Calculated properties

Q: What does PBE give for the (110) surface plane of CuSnP₂ (copper tin phosphide) [I-42d, No. 122] (7.9 Å thick)?
A: The theoretical band gap Eg is 0.00 eV.